Computed values

Within r2SCAN, K2Na2O4Si in #12 is found to have a ⟨d_NN⟩ (Si site, 6-fold coordination) of 1.929 Å.

Within HSE06, CdGeO5Si in #15 is found to have a ⟨d_NN⟩ (Si site, 6-fold coordination) of 1.797 Å.

Within r²SCAN+D3(BJ), PdS4Si in #12 is found to have a ⟨d_NN⟩ (Si site, 6-fold coordination) of 2.306 Å.